compound	symmetry	method	imaginary part of the dielectric constant due to interband transitions at 3 eV	imaginary part of the dielectric constant due to interband transitions at 5 eV
orthorhombic BaPt₅Sn₃	#63	r2SCAN meta-GGA	9.1	6.3